Computed values

rhombohedral Hg2 S1 Se3 Zn2 in R3m, #160 / r2SCAN+rVV10 / heat of formation: -0.52 eV atom⁻¹
orthorhombic Ge1 Si1 Ti1 in Fdd2, #43, +1% uniaxial deformation along [100] / GGA-PBEsol / volume: 14.8 A^3/atom
trigonal Mg8 S1 Se7 in P3m1, #156 / SevenNet-0 (machine-learned potential) / lowest optical phonon frequency at Γ (imaginary shown as negative): 26.16 cm-1
tetragonal Mg1 Ni4 Si3 Y2 in P-4m2, #115, ε_biax = +1.5% in the (110) plane, all other strains zero / HSE / density of states N(E) averaged over approximately EF ± 0.2 eV: 0.401 states/eV per atom